Calculated properties

crystal & space group & system & theory & remark & result \\
\hline
PtRuW & P4/nmm & - & DFT (PBEsol) & doubtful & phonon-limited in-plane resistivity ρ$_{ab}$ at room temperature 8.586 uOhm cm \\
Ca$_2$Pt$_3$Sn & R$\bar{3}$m & - & DFT (PBEsol) & - & formation energy -0.90 eV atom⁻¹ \\
Mg$_2$NiRh & P4/mmm & - & HSE06 hybrid DFT & - & DOS within ~0.4 eV of E$_F$ 0.283 states/eV per atom \\
AgNbRu & P6$_3$/mmc & on the lattice of NbCuAg & MACE-MPA-0 (machine-learned potential) & without LO-TO splitting & highest Γ-point phonon frequency 230 cm⁻¹ \\
sinoite (N$_2$OSi$_2$) & - & -1.6% biaxial strain in the (100) plane & GW (G0W0@PBEsol) & - & calculated E$_{gap}$ 7.31 eV \\
AgBS$_2$ & C2/c & -1% biaxial strain in the (001) plane & ωB97X & - & calculated lowest direct band-gap energy E$_{dir}$ 7.684 eV \\
Cs2KCuF6 & Fm-3m & - & WC & - & largest atomic spin magnetic moment 1.043 μB \\
Ga2AlP2Bi & I-4m2 & on the lattice of Ga2AlP2Sb & evGW0@r2SCAN & - & calculated lowest direct band-gap energy E$_{dir}$ 0.837 eV \\
S$_2$SeSn$_2$Te & P3m1 & - & optB88-vdW & - & DOS within ~0.2 eV of E$_F$ 0.241 states/eV per atom \\
InLu$_3$S$_6$ & R3 & - & DFT (PBEsol) & - & electron band mass 0.72 m_e \\
K$_3$ORb$_3$S$_2$ & Fmm2 & - & DFT (PBEsol) & - & m$_h$* (harmonic average over directions) 0.812 m_e \\
Al$_3$Cu & C2/c & - & r2SCAN meta-GGA & - & calculated E$_{gap}$ 0.00 eV \\
Hg$_5$S$_2$Te$_4$Zn & P3m1 & - & Stillinger-Weber (force field) & - & elastic constant C$_{44}$ 15.41 GPa; ν$_{VRH}$ 0.350; longitudinal sound speed in the polycrystalline material 3.056 km s⁻¹; transverse sound velocity v$_t$ of the polycrystalline aggregate 1.467 km s⁻¹; Debye temperature (elastic) 158.7 K \\
Mg$_2$NaP$_2$Rb & P4mm & - & HSE06 hybrid DFT & - & calculated E$_{gap}$ 2.01 eV \\
Al$_2$In$_2$NP$_3$ & Pmm2 & -1.5% uniaxial strain along [010] & PET-OMAD-S (machine-learned potential) & - & volume per atom 19.7 A^3/atom \\
PbS$_2$ & Pnnm & on the lattice of PbSe2 & HSE06 hybrid DFT & - & calculated lowest direct band-gap energy E$_{dir}$ 1.568 eV \\
ClHN$_2$Sr$_4$ & R$\bar{3}$m & - & DFT (PBEsol) & without LO-TO splitting & highest Γ-point phonon frequency 756 cm⁻¹ \\
WMoSn & I4/mmm & - & DFT (PBEsol) & - & DOS within ~0.2 eV of E$_F$ 0.344 states/eV per atom; modulus of rigidity (Hill average) 93.25 GPa; aggregate Young's modulus Y (VRH) 235.9 GPa; elastic constant C$_{11}$ 330.1 GPa; elastic constant C$_{12}$ 85.52 GPa; elastic constant C$_{13}$ 102.9 GPa \\
F$_6$PbPd & R$\bar{3}$m & - & DFT-LDA & - & m$_h$* (harmonic average over directions) 2.073 m_e \\
GeSi$_6$Sn & R3m & - & AM05 & - & formation energy 0.07 eV atom⁻¹ \\
Cd3Zn4Se7 & R3m & - & DFT-LDA & - & m$_h$* (harmonic average over directions) 0.207 m_e \\
CaO$_4$W & I4$_1$/a & - & HSE12s & - & calculated E$_{gap}$ 5.77 eV \\
HfRhSi2 & Pmn21 & on the lattice of HfNiSi2 & AM05 & - & DOS within ~0.2 eV of E$_F$ 0.356 states/eV per atom \\
FeMnV$_2$ & Fm$\bar{3}$m & - & DFT (PBEsol) & - & volume per atom 11.4 A^3/atom \\